Calculated properties

NbW₄(110) surface [#12], 8.5 Å thin film; SCAN+rVV10 (remark: doubtful: it includes the strain energy of another functional's geometry); surface energy γ: 3.92 J m-2
Ti₄C₂SbP [#187], point defect Sb_P⁰, calculated in a cell of 32 atoms; r²SCAN; mean radial displacement of the defect's first coordination shell (positive outward): 0.138 angstrom; largest host-atom relaxation distance: 0.143 angstrom
ZnHgS₂ [#26]; HSE; calculated band-gap energy: 1.63 eV
SrMg₁₁Pt [#2]; TM; electronic DOS in a window of about ±0.4 eV centered on the Fermi energy: 0.497 states/eV per atom
Ag2CuSbTe4 [I-42m], Zn substituting for Cu, 1 in 5; HSE; electronic DOS in a window of about ±0.4 eV centered on the Fermi energy: 0.227 states/eV per atom
CdZn₃S₄(010) surface [#8], 3.9 Å thin film; LDA (remark: doubtful: it includes the strain energy of another functional's geometry); surface energy γ: 0.45 J m-2
YMnFeGe₂ [#22]; GGA-PBEsol; ρ_calc: 7.241 g/cm3; mean nearest-neighbour (NN) spacing: 2.496 angstrom; average bond length from Mn to its 4 closest atoms: 2.364 angstrom; average bond length from Fe to its 4 closest atoms: 2.364 angstrom
Ta6NbVC4 [P3m1], neutral V interstitial, 48-atom cell; r²SCAN (remark: doubtful: the result may have an error that comes from the set-up or the analysis); largest host-atom relaxation distance: 2.005 angstrom
FeRh₄Si₂(101̄1) surface [#166], 10.4 Å thin film; PET-OMat-S (machine-learned potential); surface energy γ: 1.91 J m-2
Mg₂La₃In₄(001) surface [#12], 17.2 Å thin film; HSE; E_vac − E_F: 3.30 eV
CaHfIr(100) surface [#129], 11.2 Å thin film; r²SCAN+SOC (remark: doubtful: it includes the strain energy of another functional's geometry); surface energy γ: 1.33 J m-2
cubic SnO₂ [#205], point defect Mo_Sn, with 12.5% molybdenum; r²SCAN+D3(BJ); net magnetic moment of the simulation cell (spin only): 1.969 μ_B; maximum site-projected spin moment: 1.294 μ_B
Cs₂PdH₄ [#139]; HISS; G_H: 5.30 GPa; VRH-averaged elastic modulus E: 13.94 GPa; elastic stiffness coefficient c11: 17.56 GPa; elastic stiffness coefficient c12: 9.11 GPa; elastic stiffness coefficient c13: 8.86 GPa; elastic stiffness coefficient c33: 24.77 GPa
Nb₂Pt₃S₈Se₂ [#164]; GFN1-xTB (tight binding) (remark: doubtful: it relaxed to a cell whose proportions differ from the given one's by over 8%); electronic DOS in a window of about ±0.4 eV centered on the Fermi energy: 0.810 states/eV per atom
NpB₂C [#166], point defect C_B⁰, 24-atom host supercell, chemical potentials taken from the elemental phases; PET-OMat-S (machine-learned potential); formation enthalpy: 0.86 eV
La₃Au₃Al₄Ga₂ [#8]; PET-OMat-S (machine-learned potential); G_H: 38.10 GPa; VRH-averaged elastic modulus E: 96.56 GPa; maximum phonon frequency at Γ (simulation cell): 301.8 cm-1; alloy formation enthalpy from the R3̄m parent compounds LaAuGa₂ and LaAuAl₂: 0.086 meV per atom; Hill-averaged Poisson ratio: 0.267; polycrystalline longitudinal sound velocity: 3.949 km s⁻¹